Calculated properties

Calculations on a (100)-oriented surface of Ni3Pt4Co2 (C2/m, #12) (12.2 Å thick) with r²SCAN yield an electronic density of states near the Fermi level (within about 0.2 eV) of 0.743 states/eV per atom, a spin polarization near the Fermi level of -58.63 % and a largest local magnetic moment (spin contribution) of 2.266 Bohr magnetons.

With HSE06, we obtain for Al2AuZr (Cmcm, #63) an electronic density of states near the Fermi level (within about 0.2 eV) of 0.475 states/eV per atom.

Calculations on a (010)-oriented surface of CoMoGe4 (Pmc2_1, #26) (16.1 Å thick) with HISS yield an electronic density of states near the Fermi level (within about 0.2 eV) of 0.431 states/eV per atom.

Calculations on a sheet of ScGeSe3 (Cmc21) (2 layers) with vdW-DF-C09 yield an electronic density of states near the Fermi level (within about 0.2 eV) of 0.290 states/eV per atom.